Calculated properties

At the LAK on r2SCAN geometries level, an O atom (bonded to 3 In at 2.06 to 2.13 Å) in amorphous InGaZnO4 quenched at 3 K/ps (pristine structure from quench run 4) (remark: such values missed their lab check; a learned potential made the glass) shows a ¹⁷O quadrupole coupling constant (C_Q) of 3.63 MHz.
At the LAK on r2SCAN geometries level, an O atom (bonded to 3 In; to 4 In without the defect; 1.50 Å from the defect) at an O vacancy (charge +2; the missing O was bonded to 3 In; nearest metals In at 2.1 Å, In at 2.1 Å, In at 2.3 Å, In at 3.5 Å and In at 3.6 Å) in amorphous form of In2O3 (remark: such values missed their lab check; a learned potential made the glass; includes a lasting rearrangement of the glass) shows a ¹⁷O quadrupole coupling constant (C_Q) of 4.34 MHz.
At the r2SCAN level, an O atom (bonded to 3 In and 1 Zn; 3.21 Å from the defect) at interstitial H (charge +1; as a hydroxyl; nearest metals Zn at 2.4 Å, In at 2.5 Å, In at 2.7 Å, Ga at 3.0 Å and In at 3.0 Å) in amorphous InGaZnO_x (In/Ga/Zn molar ratio 3/1/2) (remark: such values missed their lab check; a learned potential made the glass) shows a ¹⁷O quadrupole coupling constant (C_Q) of 2.98 MHz and a quadrupole asymmetry parameter η of 0.85.
According to r2SCAN, an O atom (bonded to 3 In and 1 Zn; 3.85 Å from the defect) at an O vacancy holding one H (charge -1; as H on metal; the missing O was bonded to 4 In; nearest metals In at 1.7 Å, In at 1.9 Å, In at 2.2 Å, In at 3.1 Å and In at 3.7 Å) in amorphous InGaZnO_x (In/Ga/Zn molar ratio 10/1/1) (remark: such values missed their lab check; a learned potential made the glass; it may ionize in a larger cell; metals trap two of the electrons, and in HSE06 such forms are almost never as stable as charge +1) has a ¹⁷O quadrupole coupling constant (C_Q) of -2.87 MHz and a quadrupole asymmetry parameter η of 0.06.
At the HSE06 on r2SCAN geometries level, an O atom (neighbours In at 2.05 Å (which has 5 O), In at 2.09 Å (5 O), In at 2.17 Å (6 O); 2.53 Å from the defect) at an O vacancy holding one H (charge +1; as H on metal; the missing O was bonded to 4 In; nearest metals In at 2.1 Å, In at 2.2 Å, In at 2.2 Å, In at 2.4 Å and Zn at 3.5 Å) in amorphous In-Zn oxide (In:Zn = 1:1) (remark: such values missed their lab check; a learned potential made the glass) shows a ¹⁷O quadrupole coupling constant (C_Q) of -3.80 MHz and a quadrupole asymmetry parameter η of 0.57.
At the r2SCAN level, an O atom (bonded to 3 In and 1 Ga; 2.95 Å from the defect) at interstitial H (charge +1; as a hydroxyl; nearest metals In at 2.6 Å, Ga at 2.6 Å, In at 2.7 Å, Ga at 2.8 Å and In at 2.8 Å) in amorphous In-Ga-Zn oxide (In:Ga:Zn = 2:1:1) (remark: such values missed their lab check; a learned potential made the glass) shows a ¹⁷O quadrupole coupling constant (C_Q) of -2.86 MHz and a quadrupole asymmetry parameter η of 0.17.
At the LAK on r2SCAN geometries level, an O atom (bonded to 1 In and 3 Zn; 3.37 Å from the defect) at an O vacancy (charge 0; the missing O was bonded to 2 In and 2 Zn; nearest metals Zn at 1.6 Å, In at 1.7 Å, In at 2.4 Å, Zn at 2.4 Å and Zn at 3.7 Å) in amorphous In-Ga-Zn oxide (In:Ga:Zn = 2:1:3) (remark: such values missed their lab check; a learned potential made the glass) shows a ¹⁷O quadrupole coupling constant (C_Q) of -2.47 MHz.
At the r2SCAN level, an O atom (bonded to 2 Ga and 1 Zn; 3.44 Å from the defect) at interstitial H (charge -1; as a hydroxyl; nearest metals Zn at 2.2 Å, Ga at 2.5 Å, Ga at 2.7 Å, In at 2.8 Å and Ga at 3.0 Å) in amorphous InGaZnO_x (In/Ga/Zn molar ratio 1/3/2) (remark: such values missed their lab check; a learned potential made the glass; it may ionize in a larger cell; metals trap two of the electrons, and in HSE06 such forms are almost never as stable as charge +1; includes a lasting rearrangement of the glass) shows a ¹⁷O quadrupole coupling constant (C_Q) of 4.25 MHz and a quadrupole asymmetry parameter η of 0.60.
At the LAK on r2SCAN geometries level, an O atom (bonded to 4 Zn; 3.59 Å from the defect) at an O vacancy holding one H (charge -1; as H on metal; the missing O was bonded to 2 Ga and 1 Zn; nearest metals Ga at 1.8 Å, Zn at 1.9 Å, Ga at 2.7 Å, Ga at 3.1 Å and Ga at 3.4 Å) in amorphous InGaZnO_x (In/Ga/Zn molar ratio 1/1/4) (remark: such values missed their lab check; a learned potential made the glass; it may ionize in a larger cell; metals trap two of the electrons, and in HSE06 such forms are almost never as stable as charge +1; the sign means little, as η is near 1) shows a ¹⁷O quadrupole coupling constant (C_Q) of -2.54 MHz.
According to r2SCAN, an O atom (bonded to 3 Ga; 3.25 Å from the defect) at an O vacancy (charge 0; the missing O was bonded to 3 Ga; nearest metals Ga at 1.6 Å, Ga at 1.6 Å, Ga at 1.9 Å, Ga at 3.4 Å and Ga at 3.5 Å) in amorphous form of Ga2O3 (remark: such values missed their lab check; a learned potential made the glass) has a ¹⁷O quadrupole coupling constant (C_Q) of 5.27 MHz and a quadrupole asymmetry parameter η of 0.10.
According to HSE06 on r2SCAN geometries, an O atom (bonded to 2 In and 1 Ga; 2.89 Å from the defect) at interstitial H (charge +1; as a hydroxyl; nearest metals Zn at 2.4 Å, Zn at 2.5 Å, In at 2.8 Å, Ga at 3.0 Å and In at 3.1 Å) in amorphous InGaZnO_x (In/Ga/Zn molar ratio 2/1/2) (remark: such values missed their lab check; a learned potential made the glass) has a ¹⁷O quadrupole coupling constant (C_Q) of 5.52 MHz.